r2SCAN-L predicts that TaMnPd6 (P4/mmm, No. 123) (remark: doubtful: it includes the strain energy of another functional's geometry) has a formation energy of -0.39 eV per atom.
GAM gives Pb5SiC4 (Cm, No. 8) (remark: doubtful: it includes the strain energy of another functional's geometry) a formation energy of 0.85 eV per atom.